DFT results

Task: estimate the r²SCAN on r²SCAN+rVV10 geometries result for reacted HCl (split into Cl (on Zr) and H (on O)) on hydroxylated monoclinic ZrO2(-111) surface (4.5 bridging OH/nm²) (coverage 0.75 per nm²) (remark: other products may be lower).
Answer: shift of the vacuum level by the adsorbate (relative to the adsorbate-free surface) 0.31 eV